According to GGA-PBEsol, a (11-20)-oriented In4GaAsSb4 surface in #160 (thickness t = 9.0 Å) has an E_vac − E_CBM of 3.95 eV.

According to HSE06+D3(BJ), AgInP2Se6 in P-31c has a computed largest E_g near the Fermi energy of 1.535 eV and a computed E_gap (HOMO-LUMO) of 1.535 eV.

At the r²SCAN level, a (001)-oriented Ni4InSn6 surface in #121 (thickness t = 14.1 Å) shows a surface energy σ of 0.46 J/m^2.

At the r²SCAN level, a neutral Pt vacancy in ZrMnPt2 in P4/mmm (32-atom cell) shows an avg. 1NN radial relaxation around the defect (+ outward, − inward) of -0.014 Å and a max. displacement of host atoms of 0.123 Å.

At the HSE level, a neutral mercury vacancy (V_Hg) in HgZnTe2 in #33 (32-site supercell, all Δμ = 0 relative to the elemental phases) (remark: doubtful: it includes the strain energy of another functional's geometry) shows a formation energy E_f of 2.50 eV.

At the PET-OMat-S+D3(BJ) (machine-learned potential) level, the neutral antimony self-interstitial (Sb_i) in Sb4Se3 in #166 (28-atom cell, Sb-rich growth conditions) shows a formation energy E_f of 2.19 eV.

At the HSE level, a neutral I vacancy (site 1 of 2) in Y7CoI12 in R-3 (40-atom cell) shows a total spin magnetic moment of the cell of 1 Bohr magnetons.

According to HISS, a (10-10)-oriented BaRuV2O8 surface in #164 (thickness t = 4.8 Å) has a computed band gap of 2.28 eV.

According to GGA-PBEsol, a cadmium dopant on a titanium site (Cd_Ti) in orthorhombic perovskite BTO (12.5% Cd-doped) has a cell parameter a of 4.018 Å, a length of lattice vector b of 5.684 Å, a lattice parameter c of 5.697 Å, an average distance from the dopant site to its 6 nearest neighbors of 2.181 Å and a change in average atomic volume of 2.548 %.

At the LC-ωPBE level, Mg3Cd3Zn2O8 in #38 shows a computed largest E_g near the Fermi energy of 7.258 eV and a computed E_gap (HOMO-LUMO) of 7.258 eV.

At the GGA-PBEsol level, the (110) surface of BaAg2SiSe2Te2 in Fmm2 (3.6 Å film) shows an ionisation energy of 5.29 eV.

At the r2SCAN+D3(BJ) level, a (101)-oriented Rb4SSe surface in #123 (thickness t = 9.0 Å) shows a computed smallest direct gap of 2.207 eV.